{"formula": "NaHgAs3O6", "sg": "R3, no. 146", "xc": "MACE-MPA-0 (machine-learned potential)", "lowest optical-branch frequency at the BZ center (negative for an imaginary mode) [cm-1]": 37.94}
{"formula": "α-molybdenum ditelluride", "case": "P = 1 GPa", "xc": "rev-vdW-DF2", "lowest optical-branch frequency at the BZ center (negative for an imaginary mode) [cm-1]": 28.19}
{"formula": "Li4SrSe2I2", "sg": "P4/mmm", "xc": "PET-OMAD-S (machine-learned potential)", "lowest optical-branch frequency at the BZ center (negative for an imaginary mode) [cm-1]": 22.93}
{"formula": "SnSi2Ge3", "sg": "Imm2, no. 44", "case": "ε_biax = +2.4% in the (001) plane, all other strains zero", "xc": "PBE", "lowest optical-branch frequency at the BZ center (negative for an imaginary mode) [cm-1]": 67.97}
{"formula": "Ba2InSbO6", "sg": "P4/mmm, no. 123", "xc": "PET-MAD-S 1.6 (machine-learned potential)", "lowest optical-branch frequency at the BZ center (negative for an imaginary mode) [cm-1]": 86.68}
{"formula": "LiCaAgAl", "sg": "F-43m", "case": "at 5 GPa", "xc": "PET-OMAD-S (machine-learned potential)", "lowest optical-branch frequency at the BZ center (negative for an imaginary mode) [cm-1]": 137.1}
{"formula": "BiSc2Ga3N6", "sg": "P3m1, no. 156", "xc": "PET-MAD-S 1.6 (machine-learned potential)", "lowest optical-branch frequency at the BZ center (negative for an imaginary mode) [cm-1]": -77.02}
{"formula": "wurtzite InP", "sg": "P63mc", "xc": "PBE", "lowest optical-branch frequency at the BZ center (negative for an imaginary mode) [cm-1]": 51.69}
{"formula": "PdNi2", "sg": "I4/mmm", "xc": "EAM (force field)", "lowest optical-branch frequency at the BZ center (negative for an imaginary mode) [cm-1]": 133.1}
{"formula": "Ga4PAs2Sb", "sg": "P3m1, no. 156", "xc": "LDA", "lowest optical-branch frequency at the BZ center (negative for an imaginary mode) [cm-1]": 42.28}
{"formula": "VCoSi", "sg": "F-43m, no. 216", "case": "ε_biax = -2% in the (001) plane", "xc": "PBEsol", "lowest optical-branch frequency at the BZ center (negative for an imaginary mode) [cm-1]": 303.1}
{"formula": "silicon carbide", "sg": "Pmma, no. 51", "xc": "LDA", "lowest optical-branch frequency at the BZ center (negative for an imaginary mode) [cm-1]": 250.0}
{"formula": "Ta6NbC7", "sg": "Immm, no. 71", "xc": "PBEsol", "lowest optical-branch frequency at the BZ center (negative for an imaginary mode) [cm-1]": 99.81}
{"formula": "dolomite-type BaB2TiO6", "sg": "R-3, no. 148", "case": "+3% strain along [0001], no Poisson relaxation", "xc": "PBEsol", "lowest optical-branch frequency at the BZ center (negative for an imaginary mode) [cm-1]": 85.86, "one-third of the trace of the high-frequency dielectric tensor": 4.124, "direction-averaged n(0)": 2.031, "optical birefringence (extraordinary minus ordinary)": -0.256}
{"formula": "Li2TaNbO6", "sg": "Pmm2, no. 25", "xc": "SevenNet-l3i5 (machine-learned potential)", "lowest optical-branch frequency at the BZ center (negative for an imaginary mode) [cm-1]": -155.4}
{"formula": "Sc3InGaN5", "sg": "I4mm", "xc": "PET-OMAD-S (machine-learned potential)", "lowest optical-branch frequency at the BZ center (negative for an imaginary mode) [cm-1]": -47.84}
{"formula": "Mn2Fe3Ni3", "sg": "Pmm2", "xc": "MEAM (force field)", "lowest optical-branch frequency at the BZ center (negative for an imaginary mode) [cm-1]": 42.13}
{"formula": "Li2PbNAs", "sg": "P4/mmm, no. 123", "xc": "PBE", "lowest optical-branch frequency at the BZ center (negative for an imaginary mode) [cm-1]": -30.70}
{"formula": "fluorite-type CoSi2", "sg": "Fm-3m", "case": "at 3 GPa", "xc": "PET-OMat-S (machine-learned potential)", "lowest optical-branch frequency at the BZ center (negative for an imaginary mode) [cm-1]": 327.0}
{"formula": "GaYSb2", "sg": "P3m1, no. 156", "xc": "PET-MAD-S 1.6+D3(BJ) (machine-learned potential)", "lowest optical-branch frequency at the BZ center (negative for an imaginary mode) [cm-1]": -33.36}
{"formula": "WN", "sg": "P63mc", "case": "-1.2% biaxial strain in the (0001) plane", "xc": "PET-MAD-S 1.6 (machine-learned potential)", "lowest optical-branch frequency at the BZ center (negative for an imaginary mode) [cm-1]": 84.88}
{"formula": "Ag4CuNiGe2", "sg": "Pmm2, no. 25", "xc": "MACE-MPA-0 (machine-learned potential)", "lowest optical-branch frequency at the BZ center (negative for an imaginary mode) [cm-1]": 14.92}
{"formula": "NiAg3", "sg": "P4/mmm", "xc": "PBEsol", "lowest optical-branch frequency at the BZ center (negative for an imaginary mode) [cm-1]": 95.10}
{"formula": "graphite (C)", "sg": "P63/mmc", "xc": "GFN1-xTB (tight binding)", "lowest optical-branch frequency at the BZ center (negative for an imaginary mode) [cm-1]": 21.66}
{"formula": "HfMoNi", "sg": "Imma, no. 74", "xc": "SevenNet-0 (machine-learned potential)", "lowest optical-branch frequency at the BZ center (negative for an imaginary mode) [cm-1]": 22.47}
{"formula": "In2Ga2P3As", "sg": "Cm", "xc": "PET-OMat-S (machine-learned potential)", "lowest optical-branch frequency at the BZ center (negative for an imaginary mode) [cm-1]": 46.72}
{"formula": "Fe2CoMn", "sg": "Cmcm, no. 63", "xc": "PET-OMat-S (machine-learned potential)", "lowest optical-branch frequency at the BZ center (negative for an imaginary mode) [cm-1]": 145.5}
{"formula": "Sn5C4Ge", "sg": "Imm2, no. 44", "xc": "PET-MAD-S 1.6 (machine-learned potential)", "lowest optical-branch frequency at the BZ center (negative for an imaginary mode) [cm-1]": 68.76}
{"formula": "Sc3BSn", "sg": "Pm-3m, no. 221", "case": "cell parameters taken from Sc3BPb", "xc": "BLYP", "lowest optical-branch frequency at the BZ center (negative for an imaginary mode) [cm-1]": 108.8}
{"formula": "Ba2LaNbO6", "sg": "C2/m, no. 12", "xc": "r2SCAN", "lowest optical-branch frequency at the BZ center (negative for an imaginary mode) [cm-1]": 64.33}
{"formula": "zinc dichloride", "case": "ultrathin sheet", "xc": "SCAN", "remark": "doubtful", "lowest optical-branch frequency at the BZ center (negative for an imaginary mode) [cm-1]": 128.9}
{"formula": "B20 iron monosilicide", "xc": "revPBE", "lowest optical-branch frequency at the BZ center (negative for an imaginary mode) [cm-1]": 230.1}